Calculated properties

Q: What does r²SCAN+rVV10//rev-vdW-DF2 give for the reaction Ru(PhEt)(chd)* → Ru(cyclo[C(CHCH3)CHCHCHCHCH])(chd)* + H* on Ru(0001) precovered with 7.5 NH per nm² (1.59 nm² cell, PhEt: ethylbenzene, chd: 1,3-cyclohexadiene) (remark: the same calculation in rev-vdW-DF2 missed its lab check on clean surfaces' barriers)?
A: The E$_{TS}$ − E$_{IS}$, with the adsorbed reactant as initial state is 0.25 eV.

Q: What does r²SCAN+rVV10//rev-vdW-DF2 give for the reaction Mo(PhEt)2* → Mo(cyclo[C(CHCH3)CHCHCHCHCH])(PhEt)* + H* on Mo(110) precovered with 4.6 CN per nm² (1.75 nm² cell, PhEt: ethylbenzene) (remark: the same calculation in rev-vdW-DF2 missed its lab check on clean surfaces' barriers)?
A: The E$_{TS}$ − E$_{IS}$, with the adsorbed reactant as initial state is 0.48 eV and the E$_{a}$ of the reverse step, with the products adsorbed apart as the reference is 1.11 eV.